* ordered MoSi$_{0.5}$Ge$_{1.5}$ in #38: LDA density of states within about 0.2 eV of the Fermi energy 0.189 states/eV per atom
* Ca$_2$Y$_2$AgAuTe$_6$ in #38, +1% biaxial strain in the (001) plane: GGA-PBEsol energy difference ΔE with respect to the unstrained lattice 1.282 meV/atom, average in-plane stress (tensile positive) 0.721 GPa
* Ca2ScAuO6 in Fm-3m: vdW-DF3-opt1 lowest ω$_{opt}$(Γ) (< 0 if imaginary) -234.8 cm-1
* Cs4Hg2PAs in P-6m2: LDA density of states within about 0.2 eV of the Fermi energy 0.701 states/eV per atom
* Sc$_2$Ru$_3$In in #65: GGA-PBEsol lowest ω$_{opt}$(Γ) (< 0 if imaginary) 85.61 cm-1, electron-phonon coupling parameter 0.411, electronic mean free path ℓ at 300 K 5.685 nm
* Y$_3$Lu$_5$O$_4$ in #5: GGA-PBEsol density of states within about 0.4 eV of the Fermi energy 0.641 states/eV per atom, arithmetic mean of the Voigt and Reuss shear moduli 56.02 GPa, VRH-averaged elastic modulus E 141.2 GPa, ν (Hill average) 0.260, longitudinal wave velocity of the polycrystalline aggregate 4.361 km s⁻¹, transverse sound velocity v$_t$ of the polycrystalline aggregate 2.483 km s⁻¹
* HfCdZn$_4$ in #123: HSE (remark: doubtful: it includes the strain energy of another functional's geometry) formation energy 0.0 eV/atom
* Ba2PdO4 in Cmmm: r²SCAN+D3(BJ)-ATM formation energy -1.8 eV/atom
* YCo$_4$Sn in #65: PET-OMat-S (machine-learned potential) bulk modulus 106 GPa
* Ti3Rh2NiGaAl2 in Amm2: HSE12s computed electronic band gap 0.0 eV
* KRb₃Br₃ClF₄ in Amm2: LDA (remark: doubtful: it includes the strain energy of another functional's geometry) formation energy -2.1 eV/atom
* HgGa2S2Se2 in C2, at 2 GPa: evGW0@r²SCAN computed minimum direct band gap 2.530 eV
* Mg$_2$CaBN$_3$ in #194, -0.5% biaxial strain in the (0001) plane: HSE (remark: without LO-TO splitting) highest phonon wavenumber at q = 0 (without LO–TO splitting) 1832 cm-1
* SrSeO4 in I41/a, -2.25% biaxial strain in the (001) plane, other dimensions held: HSE06+BSE lowest direct exciton binding energy 1.688 eV, refractive index at 589 nm including excitonic effects 1.823
* TaMoNiAl in #216: GGA-PBEsol (remark: without LO-TO splitting) highest phonon wavenumber at q = 0 (without LO–TO splitting) 300 cm-1
* Mg$_2$CdZnS$_4$ in #156: GGA-PBEsol (remark: without LO-TO splitting) highest phonon wavenumber at q = 0 (without LO–TO splitting) 391 cm-1
* WO$_2$ in #14: GGA-PBEsol formation energy -1.7 eV/atom [experiment: formation enthalpy -589.5 kJ/mol, or -2.037 eV/atom (298.15 K)]
* ScYIr4 in F-43m: PET-MAD-S 1.6 (machine-learned potential) (remark: without LO-TO splitting) highest phonon wavenumber at q = 0 (without LO–TO splitting) 229 cm-1
* Li4OBr2 in I4/mmm: rSCAN computed minimum direct band gap 5.522 eV
* Rb$_2$WOCl$_5$ in #107, -0.75% uniaxial strain along [001]: r²SCAN average Poisson strain 0.240 %
* Y$_3$Tl$_3$ZrTe$_8$ in #166: B1WC computed electronic band gap 0.9 eV
* Pd$_2$Ni$_4$ZnCd$_5$ in #139, at 6 GPa: PET-OMAD-S (machine-learned potential) lowest ω$_{opt}$(Γ) (< 0 if imaginary) 82.20 cm-1
* In2MnCdF6 in Fm-3m, on the lattice of In2MnZnF6: HSE computed electronic band gap 2.9 eV
* Mg6NPAs2 in Fm-3m: r²SCAN atomic volume 18 A^3/atom